O vacancy near the interface of monoclinic HfO2(001) on amorphous SiO2, 2.6 Å into the monoclinic HfO2 from interface 2, total charge +1, reaction: H in the O vacancy → the vacancy + H on a nearby anion | HSE06 hybrid DFT (remark: one path at one site in one model; not checked against measurements) | forward barrier 3.42 eV | reverse barrier 0.42 eV | reaction energy (final less initial state) 3.00 eV
near-interface Ge dangling bond with two Si and one Ge back-bonds at SiO2 on strain-relaxed Si0.5Ge0.5(001), 0.9 Å into the Si0.5Ge0.5 from interface 1, total charge 0, reaction: Ge-H + HF → Ge-F + H2 | RPBE (remark: one path at one site in one model; not checked against measurements) | forward barrier 1.74 eV | reverse barrier 0.89 eV | reaction energy (final less initial state) 0.85 eV
a Ga dangling bond (backed by three N) near the interface of SiO2 on the polar faces of Al0.25Ga0.75N, 0.6 Å into the Al0.25Ga0.75N from interface 1, the metal face, (0001), of Al0.25Ga0.75N against SiO2, total charge 0, reaction: among the atoms of Ga-H + HF, a step that breaks Ga-H and F-H and forms Al-F and H-H | r2SCAN meta-GGA (remark: one path at one site in one model; a more direct path may be much lower; an end point may not be fully relaxed; the path dips below its start; not checked against measurements) | forward barrier 0.09 eV
O vacancy near the SiO2/Si0.75Ge0.25(110) interface, with Si0.75Ge0.25 strained to Si, 0.1 Å into the Si0.75Ge0.25 from interface 1, total charge +1, reaction: Si-H-Si → Si-Si + H on a nearby anion | HSE06 hybrid DFT (remark: one path at one site in one model; not checked against measurements) | forward barrier 1.87 eV